Computed values

formula	space group	method	shear modulus μ [GPa]	modulus of elasticity [GPa]
NaNbV2O8	Pmn21	r²SCAN+rVV10	19	51
MoTc2Si	P4/mmm	DFT (r2SCAN)	102	273
K2Be(CO3)2	C2/c	r²SCAN+rVV10	17	46
VBeGe	P6_3/mmc	DFT (r2SCAN)	88.7	217